Simulation summary

* MgCu₂GeSe₄ (I4̄): HSE06 hybrid DFT theoretical lowest direct band-gap energy E_dir 1.423 eV
* CS2 (P42/mnm), at 1.5 GPa: rev-vdW-DF2 theoretical lowest direct band-gap energy E_dir 2.441 eV
* C₁₆H₄F₁₀N₄ (P1̄): DFT-LDA theoretical lowest direct band-gap energy E_dir 1.908 eV
* SrCdW2O8 (I-4): HSE06 hybrid DFT theoretical lowest direct band-gap energy E_dir 4.623 eV
* BiCaAsO₆ (P312): HSE12 theoretical lowest direct band-gap energy E_dir 3.997 eV
* cesium zirconium iodide (Fm3̄m): HSE06 hybrid DFT theoretical lowest direct band-gap energy E_dir 2.658 eV
* indium gallium aluminum arsenide (InGa₂AlAs₄) (I4̄): r2SCAN meta-GGA theoretical lowest direct band-gap energy E_dir 1.084 eV
* Zn7S3Te4 (R3m): BEEF-vdW theoretical lowest direct band-gap energy E_dir 0.384 eV
* CaGe₂O₅ (P1̄), -2.25% biaxial strain in (001), no Poisson relaxation: HSE06 hybrid DFT theoretical lowest direct band-gap energy E_dir 5.059 eV, strain energy 13.72 meV atom⁻¹, average in-plane stress (σ_xx + σ_yy)/2 (tensile > 0) -8.453 GPa
* indium monotelluride, free-standing 2D crystal: DFT (PBEsol) theoretical lowest direct band-gap energy E_dir 1.662 eV
* RbCsBrI (P4/mmm): GW (G0W0@PBE) theoretical lowest direct band-gap energy E_dir 6.009 eV
* ScInGe₂O₇ (C2), with the lattice vectors of YScGe₂O₇: HSE06 hybrid DFT theoretical lowest direct band-gap energy E_dir 4.489 eV, m_h* (harmonic average over directions) 1.394 m0